Simulation summary

We ran DFT-PBE on SrRe2P2 (space group I4/mmm, #139) and found that its ΔE_f is -0.49 eV per atom.

We ran r²SCAN+rVV10 on Li8Mn2ON4 (space group I4/m, #87) and found that its volumetric mass density is 3.02 g/cc, its E_hull (compound itself excluded from the hull) is 35 meV per atom and its cohesive energy E_c is 3.70 eV per atom.